Simulation summary

Q: What does PET-OMat-S (machine-learned potential) give for Br_S in α-tin monosulfide (1-in-16 doping, with +2.4% equibiaxial strain parallel to (100)) (remark: doubtful: it includes the strain energy of another functional's geometry)?
A: The substitutional energy is -0.1 eV.

Q: What does optB88-vdW give for B_Si (next to 4 Si) in cubic ordered Sn0.125Si0.875 [P-43m] (on 1 of 28 sublattice sites) (remark: doubtful: it includes the strain energy of another functional's geometry)?
A: The substitutional energy is 0.7 eV.

Task: estimate the MACE-MPA-0 (machine-learned potential) result for Bi_Ge (next to 4 Ge) in monoclinic ordered Ge0.4Si0.6 [C2/m] (on 1 of 12 sublattice sites).
Answer: substitutional energy 1.2 eV

Task: estimate the PBEsol result for C_B in tetragonal dinickel boride [I4/mcm] (on 1 of 8 sublattice sites).
Answer: substitutional energy 2.2 eV

Task: estimate the r²SCAN result for Zn_Co (next to 2 Co, 2 Pt and 6 Si) in monoclinic Co2PtPdSi4 [Pm] (on 1 of 8 sublattice sites).
Answer: substitutional energy 2.0 eV

Q: What does PET-OMAD-S (machine-learned potential) give for Sn_Al (site 1 of 4) in orthorhombic Ti3Al5 [Pmmm] (on 1 of 20 sublattice sites)?
A: The substitutional energy is 0.1 eV.

Task: estimate the PBE result for Te substituting for Sb in Ga3PAsSb [P3m1] (1 in 4) (remark: doubtful).
Answer: substitutional energy 0.0 eV

Q: What does PET-MAD-S 1.6+D3(BJ) (machine-learned potential) give for S_P in cubic ordered GaAs0.75P0.25 [P-43m] (on 1 of 4 sublattice sites)?
A: The substitutional energy is -0.2 eV.

Q: What does LDA give for Te substituting for As in zinc-blende GaAs [F-43m] (1 in 16) (remark: doubtful: it includes the strain energy of another functional's geometry)?
A: The substitutional energy is 1.0 eV.

Q: What does PBE give for Si_C in rock salt hafnium carbide (on 1 of 27 sublattice sites)?
A: The substitutional energy is 3.1 eV.

Task: estimate the MACE-MPA-0 (machine-learned potential) result for As_Se in trigonal SnSSe [P-3m1] (on 1 of 8 sublattice sites) (remark: doubtful: it includes the strain energy of another functional's geometry).
Answer: substitutional energy 1.4 eV

Q: What does SevenNet-l3i5 (machine-learned potential) give for C_N (site 2 of 3) in monoclinic HfZrTiN3 [C2] (on 1 of 15 sublattice sites)?
A: The substitutional energy is 1.4 eV.

Q: What does PET-OMat-S (machine-learned potential) give for Si_As (next to 1 Al, 1 As and 2 Ga) in monoclinic ordered Ga0.5Al0.5As [P2/m] (on 1 of 16 sublattice sites)?
A: The substitutional energy is 0.8 eV.

Q: What does PET-OMat-S (machine-learned potential) give for W_Mo in trigonal TiMoCN [P3m1] (on 1 of 9 sublattice sites)?
A: The substitutional energy is 0.2 eV.

Task: estimate the MACE-MPA-0 (machine-learned potential) result for C_N (next to 6 Zr) in cubic ordered Hf0.25Zr0.75N [Pm-3m] (on 1 of 32 sublattice sites).
Answer: substitutional energy 1.2 eV

Q: What does PBE+D3(BJ) give for Cd substituting for Al in LiAlS2 [P3m1] (1 in 9) (remark: doubtful: it includes the strain energy of another functional's geometry)?
A: The substitutional energy is 1.6 eV.

Q: What does r²SCAN give for Sb_Ge in trigonal zinc germanium nitride [P3m1] (on 1 of 9 sublattice sites)?
A: The substitutional energy is 2.4 eV.

Task: estimate the PBEsol result for C_N (next to 2 In and 4 Sc) in tetragonal ordered Sc0.5In0.5N [P4/mmm] (on 1 of 16 sublattice sites).
Answer: substitutional energy 3.6 eV

Task: estimate the r2SCAN+SOC result for As_Si (next to 2 Si and 2 Sn) in tetragonal ordered Sn0.25Si0.75 [P-4m2] (on 1 of 24 sublattice sites) (remark: doubtful: it includes the strain energy of another functional's geometry).
Answer: substitutional energy 0.3 eV

Q: What does r2SCAN+D3(BJ)-ATM give for Nb_Hf in FeB-type hafnium monosilicide (on 1 of 16 sublattice sites) (remark: doubtful: it includes the strain energy of another functional's geometry)?
A: The substitutional energy is 0.5 eV.

Task: estimate the MACE-MPA-0+D3(BJ) (machine-learned potential) result for Te_Se in trigonal Mg3S2Se [P-3m1] (on 1 of 4 sublattice sites).
Answer: substitutional energy 1.6 eV

Q: What does PBEsol give for As_Sn in trigonal GeSiCSn [P3m1] (on 1 of 9 sublattice sites)?
A: The substitutional energy is 1.5 eV.

Task: estimate the PW91 result for Cd_Al in monoclinic ordered Ga0.5Al0.5Sb [Cm] (1-in-8 doping, with -1.5% equibiaxial strain parallel to (11-20)) (remark: doubtful: it includes the strain energy of another functional's geometry).
Answer: substitutional energy 0.9 eV

Task: estimate the PBE result for Te_As in orthorhombic ordered NbAs0.25P0.75 [Pmm2] (on 1 of 4 sublattice sites).
Answer: substitutional energy 1.3 eV

Task: estimate the PBEsol result for Sc substituting for Nb (site 1 of 2) in Ta3Nb2VC3 [P3m1] (1 in 8).
Answer: substitutional energy 0.6 eV

Task: estimate the SevenNet-0 (machine-learned potential) result for Ge_P in tetragonal ordered AlP0.5As0.5 [P-4m2] (on 1 of 8 sublattice sites).
Answer: substitutional energy 1.4 eV

Q: What does vdW-DF give for Cu substituting for Mg (site 2 of 2) in Mg3B2O6 [Pnnm] (1 in 12) (remark: doubtful: it includes the strain energy of another functional's geometry)?
A: The substitutional energy is 5.3 eV.

Task: estimate the PBEsol result for Cl_N in delta′-dititanium nitride (on 1 of 10 sublattice sites).
Answer: substitutional energy 4.2 eV

Task: estimate the PBEsol result for Ga_Al in hexagonal Ti4AlC2Sb [P-6m2] (on 1 of 4 sublattice sites).
Answer: substitutional energy -0.2 eV

Q: What does SevenNet-l3i5+D3(BJ) (machine-learned potential) give for Ge_Ga (next to 2 P and 2 Sb) in orthorhombic Ga2AlP2Sb [Imm2] (in-plane biaxial strain of -2.25%, (001)-oriented ({001} in the tetragonal setting), 1 of 10 sites doped)?
A: The substitutional energy is 0.9 eV.

Q: What does PET-MAD-S 1.6 (machine-learned potential) give for Ga_Hg in tetragonal ordered Cd0.5Hg0.25Zn0.25Te [I-4] (on 1 of 4 sublattice sites)?
A: The substitutional energy is -0.2 eV.

Q: What does PET-OMat-S (machine-learned potential) give for P substituting for S (next to 3 Re) in MoRe3S4Te4 [R3m] (1 in 8)?
A: The substitutional energy is 0.8 eV.